First-principles data

Within r2SCAN+SOC, a (10-10)-oriented surface of RuB (ruthenium monoboride) (space group P6<sub>3</sub>/mmc, No. 194) (4.9 Å film) is found to have a WF of 5.21 eV.
Within PBEsol+DMFT, Co on the Hf site (CoHf) in rock-salt hafnium nitride (1 in 16) is found to have a largest lasting magnetic moment of any d shell in the paramagnetic regime of 1.885 μ_B and a max. instantaneous d moment of 1.970 μ_B.
Ga<sub>2</sub>SeTe<sub>2</sub> (space group Cc, No. 9) was studied in OFR2 (remark: doubtful: it includes the strain energy of another functional's geometry), where its enthalpy of mixing ΔH<sub>mix</sub> from the Cc end members Ga<sub>2</sub>Se<sub>3</sub> and Ga<sub>2</sub>Te<sub>3</sub> equals 1.886 meV per atom.
Within HSE06, YScAl4N6 (space group Pm) is found to have a computed band gap E<sub>g</sub> of 2.47 eV.
Within PBEsol, the Sr-Mg-Ir-Sn compound Sr<sub>2</sub>MgIr<sub>4</sub>Sn<sub>3</sub> (space group P-4m2, No. 115) is found to have a B<sub>0</sub> of 111 GPa.
A (11-20)-oriented surface of Fe-Co compound Fe<sub>5</sub>Co (space group P-3m1, No. 164) (4.0 Å film) was studied in PBEsol, where its net spin moment equals 2.49 μB/atom.
Within LDA, Si on the N site (SiN) in NO<sub>3</sub>Sc<sub>3</sub> (space group P2<sub>1</sub>/m, No. 11) (1 in 4) (remark: doubtful: the moment doesn't fit the electron count, so bands are partly filled on this k-mesh) is found to have a net spin magnetisation per cell of 0.878 μ_B and a largest local magnetic moment (spin contribution) of 0.295 μ_B.
Within LDA, Au substituting for Pd (site 1 of 2) in La8PtPd5 (space group I-4) (1 in 10) is found to have a near-Fermi-level density of states (DOS, window half-width ≈ 0.4 eV) of 1.048 states/eV per atom.
A (11-20)-oriented surface of scandium gallium aluminum nitride Sc<sub>4</sub>GaAlN<sub>2</sub> (space group P-6m2, No. 187) (4.8 Å film) was studied in HISS (remark: doubtful: it includes the strain energy of another functional's geometry), where its surface energy γ equals 1.66 J m-2.
Within PBEsol, vanadium on the Nb site in zirconium niobium molybdenum nitride Zr<sub>3</sub>Nb<sub>2</sub>MoN<sub>6</sub> (space group P-6m2, No. 187) (1 in 8) is found to have a near-Fermi-level density of states (DOS, window half-width ≈ 0.4 eV) of 0.450 states/eV per atom.
Within TM, a (100)-oriented copper molybdate-III surface (space group P-1, No. 2) (13.9 Å film) (remark: not the ground state) is found to have an ionization potential of 4.99 eV.
Within r2SCAN, the (010) surface of Nb3WMo6 (space group P21/m) (4.5 Å film) is found to have a surface energy γ of 2.90 J m-2.
A (101)-oriented surface of hafnium silicide Hf<sub>3</sub>Si<sub>2</sub> (space group P4/mbm, No. 127) (9.6 Å film) was studied in GAM, where its near-Fermi-level density of states (DOS, window half-width ≈ 0.2 eV) equals 0.782 states/eV per atom.
Ge on the Ga site (GeGa) in La-Au-Ga compound La<sub>6</sub>AuGa (space group C2/m, No. 12) (1 in 4) was studied in HISS, where its near-Fermi-level density of states (DOS, window half-width ≈ 0.4 eV) equals 0.737 states/eV per atom.
Within HSE06, a neutral vacancy on the Cr sublattice (VCr) in copper zinc chromium sulfide CuZnCr<sub>4</sub>S<sub>8</sub> (space group I-4m2, No. 119) (28-atom cell, from the pure elements) (remark: doubtful: it includes the strain energy of another functional's geometry) is found to have a defect formation enthalpy ΔH<sub>f</sub> of 5.87 eV.
Within HSE06, K2TeI3Br (space group Fmm2) is found to have a Debye characteristic temperature from elastic data of 96.30 K.
a (100)-oriented Ga<sub>4</sub>GeSb<sub>2</sub>Te surface (space group I-42m, No. 121) (12.1 Å film) was studied in LDA, where its ionization potential equals 4.44 eV.
A neutral Sn interstitial (Sn<sub>i</sub>) in scandium tin nitride Sc<sub>6</sub>Sn<sub>2</sub>N (space group Fm-3m, No. 225) (36-atom cell) was studied in r2SCAN, where its maximum displacement of a host atom from its unrelaxed position equals 1.290 Å.
Within HSE06, a (010)-oriented Bi<sub>2</sub>Ge<sub>2</sub>Se<sub>5</sub> surface (space group Cm, No. 8) (5.7 Å film) is found to have a computed minimum vertical band gap of 1.844 eV.
Within HSE06, Ag<sub>2</sub>CdS<sub>4</sub>Si (space group Pmn2<sub>1</sub>, No. 31) is found to have an E<sub>form</sub> of -0.58 eV per atom.
The (11-20) surface of ZrAuIn (space group P63mc) (4.6 Å film) was studied in r2SCAN, where its surface energy γ equals 1.31 J m-2.
Within MS-PBEl, a (001)-oriented surface of zirconium vanadium nitride Zr<sub>2</sub>VN<sub>2</sub> (space group C2/m, No. 12) (11.0 Å film) is found to have a near-Fermi-level density of states (DOS, window half-width ≈ 0.2 eV) of 0.489 states/eV per atom and a spin polarisation near the Fermi level of 31.24 %.
K on the Cs site (KCs) in cesium copper gold bromide Cs<sub>2</sub>CuAuBr<sub>6</sub> (space group I4/mmm, No. 139) (1 in 8) was studied in HISS, where its computed max. energy gap near E<sub>F</sub> equals 2.238 eV and its computed HOMO-LUMO energy gap ΔE<sub>HL</sub> equals 1.938 eV.
A neutral Mg antisite on the Hf site (MgHf) in magnesium hafnium tantalum nitride Mg<sub>3</sub>Hf<sub>2</sub>TaN<sub>6</sub> (space group C2/m, No. 12) (36-atom cell, from the pure elements) was studied in MS1 (remark: doubtful: it includes the strain energy of another functional's geometry), where its defect formation enthalpy ΔH<sub>f</sub> equals 1.10 eV.